We ran rev-vdW-DF2//r2SCAN+rVV10 on the reaction Mo(HCOO)3* → Mo(HCOO)3(g) at the added Mo atom (originally bonded to 4 Mo) on Mo(110) slab with an adatom (surface area of 1.75 nm² per cell) (remark: not checked against measurements; a state may be metastable) and found that its E_des of the etch product is 6.30 eV.
When Mo(C6H6)2 adsorbed on hydroxylated monoclinic HfO2(-111), with 2.3 terminal OH and 2.3 bridging OH per nm² (coverage 0.76 per nm², intact) is calculated with r2SCAN+rVV10 (remark: not checked against measurements), the E_slab+ads − E_slab − E_ads,free is -0.84 eV.